First-principles data

shorted BaTiO3 FeCAP (P4mm phase, (001) orientation) with SrO-terminated SrRuO3(001) on both sides, 17 cation planes thick, ending in TiO2, cubic perovskite SrRuO3 strained to fit the film, abrupt single-domain model, with Hf in place of all the outermost cations at its top interface, polarized toward the top interface, planes counted from the interface that the polarization points away from
functional: r2SCAN+rVV10
remark: not checked against measurements
cation ⟨q_Bader⟩ in cation layer 13: 2.30 e
cation ⟨q_Bader⟩ in cation layer 14: 1.56 e
cation ⟨q_Bader⟩ in cation layer 15: 2.30 e
cation ⟨q_Bader⟩ in cation layer 16: 1.56 e
cation ⟨q_Bader⟩ in cation layer 17: 2.57 e

Pt(001)/P4mm-KNbO3(001)/Pt(001) junction in short circuit, 17 cation planes thick, ending in KO, fcc Pt strained to fit the film, abrupt single-domain model, planes counted from the interface that the polarization points away from
functional: r2SCAN+rVV10
remark: not checked against measurements
cation ⟨q_Bader⟩ in cation layer 13: 0.83 e
cation ⟨q_Bader⟩ in cation layer 14: 2.86 e
cation ⟨q_Bader⟩ in cation layer 15: 0.83 e
cation ⟨q_Bader⟩ in cation layer 16: 2.82 e
cation ⟨q_Bader⟩ in cation layer 17: 0.80 e

short-circuited TiN(001)/BaTiO3(001)/TiN(001) heterostructure with BaTiO3 in the tetragonal P4mm phase, 17 cation planes thick, ending in BaO, rock-salt TiN strained to fit the film, abrupt single-domain model, planes counted from the interface that the polarization points away from
functional: r2SCAN+rVV10
remark: not checked against measurements; the electrode is strained by up to 6.1%
cation ⟨q_Bader⟩ in cation layer 13: 1.56 e
cation ⟨q_Bader⟩ in cation layer 14: 2.28 e
cation ⟨q_Bader⟩ in cation layer 15: 1.56 e
cation ⟨q_Bader⟩ in cation layer 16: 2.26 e
cation ⟨q_Bader⟩ in cation layer 17: 1.53 e

a shorted capacitor of tetragonal (P4mm) PbZr0.5Ti0.5O3 (001) between NbO2-ended SrNbO3(001) electrodes, 17 cation planes thick, ending in PbO, ordered alloy, cubic perovskite SrNbO3 strained to fit the film, abrupt single-domain model, planes counted from the interface that the polarization points away from
functional: r2SCAN+rVV10
remark: not checked against measurements
cation ⟨q_Bader⟩ in cation layer 13: 1.38 e
cation ⟨q_Bader⟩ in cation layer 14: 2.43 e
cation ⟨q_Bader⟩ in cation layer 15: 1.34 e
cation ⟨q_Bader⟩ in cation layer 16: 2.38 e
cation ⟨q_Bader⟩ in cation layer 17: 1.30 e

t-KNbO3(001) (space group P4mm) between Ni-terminated NiAl(001) electrodes in short circuit, ferroelectric thickness 17 cation layers, NbO2 terminal planes, CsCl-structure NiAl contacts strained to match the film, ideally abrupt interfaces, one domain, first layer next to the electrode that P points away from
functional: r2SCAN+rVV10
remark: not checked against measurements
cation ⟨q_Bader⟩ in cation layer 13: 2.84 e
cation ⟨q_Bader⟩ in cation layer 14: 0.83 e
cation ⟨q_Bader⟩ in cation layer 15: 2.82 e
cation ⟨q_Bader⟩ in cation layer 16: 0.83 e
cation ⟨q_Bader⟩ in cation layer 17: 2.43 e